Computed values

With HSE06 + SOC, we obtain for n-type conduction in weberite-type calcium pyroantimonate a thermopower S with 1e+18 carriers/cm³ at 900 K of -498 μV K⁻¹, a thermopower S with 1e+19 carriers/cm³ at 900 K of -303 μV K⁻¹ and a thermopower S with 1e+20 carriers/cm³ at 900 K of -128 μV K⁻¹.
Calculations on mobile holes (h⁺) in AlSiP (P3m1) with r2SCAN + SOC yield a thermopower S with 1e+18 carriers/cm³ at 900 K of 669 μV K⁻¹, a thermopower S with 1e+19 carriers/cm³ at 900 K of 478 μV K⁻¹, a thermopower S with 1e+20 carriers/cm³ at 900 K of 283 μV K⁻¹ and a thermopower S with 1e+21 carriers/cm³ at 900 K of 116 μV K⁻¹.